DFT results

| compound | case | functional | remark | electron affinity [eV] |
|---|---|---|---|---|
| GeSSe | nanosheet, bilayer, 180° twist, Se on top of Se | PBE+D3(BJ) | doubtful | 6.0 |
| In2SeS | nanosheet, bilayer, parallel stacking, Se over S | PBE+D3(BJ) | doubtful | 4.8 |
| BN | sheet, two layers, parallel, N over B | r²SCAN+rVV10 | doubtful | 0.9 |
| LuTlPI | nanosheet, bilayer, parallel stacking, Tl over Lu | vdW-DF-cx | doubtful | 4.1 |
| SnBiSbTe4 | nanosheet, bilayer, one layer rotated by 180°, Te over deeper-lying Te | PW91 | doubtful | 4.3 |
| InGaTe2 | nanosheet, bilayer, 0° twist, Te at the hollow site | MS2 | doubtful | 4.1 |
| CdBr2 | sheet | rev-vdW-DF2 | - | 4.2 |
| tungsten(IV) telluride | nanosheet, two monolayers stacked with a 180° twist, tellurium over hollow sites | rev-vdW-DF2 | - | 3.8 |
| molybdenum(IV) selenide | nanosheet, double layer, interlayer rotation 180°, Se at the Mo top site | PBE+D2 | - | 4.0 |
| WSSe | sheet, two layers, parallel, S over W | DFT (LDA) | doubtful | 3.6 |
| vanadium(IV) telluride | nanosheet, bilayer, 180° twist, Te on top of Te | rev-vdW-DF2 | - | 5.2 |
| Bi2Te2S | nanosheet, bilayer, 180° twist, Te on top of Te | r²SCAN+rVV10 | - | 4.5 |
| plumbous iodide | nanosheet | r²SCAN+D3(BJ) | - | 3.7 |
| InGaSe2 | sheet, two layers, turned 180°, Se over In | PBE+D3(BJ) | doubtful | 4.7 |
| SnSSe | sheet, two layers, turned 180°, S over Se | PBE+D3(BJ) | doubtful | 5.1 |
| hafnium(IV) selenide | nanosheet, double layer, interlayer rotation 180°, Se at the Hf top site | revTPSS | doubtful | 5.1 |
| SnSiCS | nanosheet, parallel-stacked bilayer, Sn on top of Sn | DFT (PBEsol) | doubtful | 3.7 |
| AsSbSe2Te | sheet, two layers, parallel, Se over Se | PBE+D3 | doubtful | 4.7 |
| tungsten(IV) selenide | nanosheet, two monolayers stacked with a 180° twist, selenium over hollow sites | DFT (LDA) | - | 3.9 |
| InS | sheet, two layers, turned 180°, S over S | PBE+D3(BJ) | - | 4.7 |
| PtSSe | nanosheet, bilayer, 180° twist, Se on top of Se | PBE+D3(BJ) | doubtful | 5.1 |
| GeC | sheet | DFT (LDA) | - | 3.0 |
| Al2SeS | nanosheet, bilayer, parallel stacking, Se over S | PBE+D3(BJ) | doubtful | 4.2 |
| Bi2SeTe2 | sheet, two layers, turned 180°, Te over Te | PBE+D3(BJ) | - | 4.5 |